| Formula | Case | Method | Remark | E(relaxed slab) + E(departed species at rest) − E(initial slab) − E(free projectile) [eV] |
|---|---|---|---|---|
| Si(100)-(2×1), with one Br on each dimer atom | one impact of a neutral 15 eV Ar atom, incident along the normal, on a line that passes 0.93 Å from Br 2.1 Å above the top and 0.70 Å from Si at the top, slab at 0 K | RPBE on r2SCAN geometries | not checked against measurements; one trajectory, not a mean | 3.44 |